DFT results

Formula & Symmetry & Case & Theory & Remark & log₁₀ K$_{eq}$ for the pairing reaction X + Y ⇌ XY at 100 °C (dilute limit, concentrations normalized per host atom) & log₁₀ K$_{eq}$ for the pairing reaction X + Y ⇌ XY at 400 °C (dilute limit, concentrations normalized per host atom) \\
\hline
Cu & No. 225 & pair of substitutional Mo and F atoms on the Cu sublattice, periodic simulation cell of 108 sites & r2SCAN meta-GGA & not checked against measurements; only an order of magnitude, with no vibrational entropy & 3.0 & 1.7 \\
Al & No. 225 & Ta_Al-O_i pair, periodic simulation cell of 108 sites & PBEsol on rescaled r2SCAN geometries & not checked against measurements; takes r2SCAN's k-mesh correction, which is too large for this functional; the interaction reaches far, so further shells and periodic images may matter; only an order of magnitude, with no vibrational entropy & 2.6 & 1.9 \\
Ru & No. 194 & Al–Al solute pair (both atoms on Ru lattice sites), periodic simulation cell of 96 sites & PBEsol on rescaled r2SCAN geometries & not checked against measurements; the interaction reaches far, so further shells and periodic images may matter; only an order of magnitude, with no vibrational entropy & 2.3 & 1.7 \\
CuAl2 & I4/mcm & F-O pair (interstitial F and interstitial O), θ phase structure, 96-site supercell & PBEsol on rescaled r2SCAN geometries & not checked against measurements; only an order of magnitude, with no vibrational entropy & 4.7 & 2.9 \\
Mo & No. 229 & Al_Mo-N_i pair, periodic simulation cell of 108 sites & PBEsol on rescaled r2SCAN geometries & not checked against measurements; the interaction reaches far, so further shells and periodic images may matter; only an order of magnitude, with no vibrational entropy & 9.0 & 5.1 \\